First-principles data

Within PBE, ordered Mg₀.₅Zn₀.₅ [P6₃/mmc, hexagonal] (uniaxial strain ∥ [0001]: +2.4%, transverse dimensions constant) is found to have an average distance from each atom to its closest neighbor of 2.796 Å, a minimum first-shell distance around Zn of 2.581 Å and a distance from zinc to the furthest atom in its first coordination sphere of 2.785 Å.
barium strontium titanium oxide (Ba₂SrTi₃O₉) [P3̄m1, trigonal] was studied in MACE-MPA-0 (machine-learned potential), where its C44 equals 98.04 GPa.
WNi2Al [Fm-3m] (at 16 GPa) was studied in r²SCAN, where its atomic volume equals 11.9 Å3/atom.
Within PBEsol, Mn₂OSe [P4̄m2, tetragonal] (ε_biax = +2% in the (001) plane) is found to have a magnetic moment per atom of 0.00 μ_B/atom.
CaCd2P2 [P-3m1] (at 6 GPa) was studied in PBE+D3 (remark: doubtful), where its electron effective mass m* equals 0.18 m_e.
Within PBE, indium titanium arsenide (InTiAs₂) [P3m1, trigonal] is found to have an atomic volume of 27.2 Å3/atom.
BaSrZrPbO6 [Pmm2] (on the lattice of BaSrTiPbO6) was studied in HSE03, where its computed minimum direct band gap equals 3.740 eV.
yttrium scandium tantalum oxide (YScTa₂O₈) [P2, monoclinic] (ε_biax = -0.8% in the (001) plane) was studied in PBEsol (remark: doubtful), where its electron effective mass m* equals 1.61 m_e.
Within MACE-MPA-0 (machine-learned potential), a sheet of ordered InSe₀.₅S₀.₅ is found to have an average two-dimensional elastic modulus E_2D of 52.99 N/m.
Within MACE-MPA-0 (machine-learned potential), copper oxide (Cu₂O) [Pn3̄m, cubic] (ε_biax = -1.2% in the (110) plane) is found to have a lowest zone-center optical phonon frequency (negative if imaginary) of 52.80 cm⁻¹.
A sheet of MoSe2 (on the lattice of MoS2) was studied in SCAN, where its IP equals 5.37 eV.
Hg₃S₂Se [P3m1, trigonal] was studied in Stillinger-Weber (force field), where its atomic volume equals 26.1 Å3/atom.
Within LAK, Pt3PdGe4 [Pm] is found to have a density of states N(E) averaged over approximately E_F ± 0.2 eV of 0.237 states/eV per atom.
TlAu3S2 [C2/m] was studied in PBE, where its atomic volume equals 27.2 Å3/atom.
Within PBE, LiAgGeS3 [P21] is found to have an electron effective mass m* of 0.32 m_e.
A sheet of SnMgO2 was studied in PBE (remark: doubtful), where its E_vac − E_CBM equals 1.29 eV.